First-principles data

tetragonal Li₂SbNbO₆ (P4/m) by r²SCAN → effective mass of electrons 0.38 m_0
orthorhombic Ni₂PdIn₃ (Cmmm), (001)-plane biaxial strain: +1% by WC → average DOS within approximately ±0.2 eV of the Fermi level 0.521 states/eV per atom, strain energy 2.970 meV per atom, direction-averaged in-plane stress σip (positive for tension) 2.361 GPa